Calculated properties

ZnS (space group P63mc), fixed ZnSe cell by PBE+D3(BJ) → computed smallest direct gap 1.525 eV [lab value: unstrained ZnS (2H, P63mc): band gap = 3.91 eV (2 K, gap at Gamma)]
HfSnGe2O8 (space group Cmm2), under biaxial strain of +2.25% in the (001) plane, other dimensions fixed by HSE06@PBE → computed smallest direct gap 3.183 eV
Al2AsSb (space group P3m1), under uniaxial strain of +2% in the [1-100] direction, other dimensions fixed by PBEsol0 → computed smallest direct gap 1.608 eV
Y2InGaS6 (space group P-6m2), pressurized to 6 GPa by revTPSS → computed smallest direct gap 0.782 eV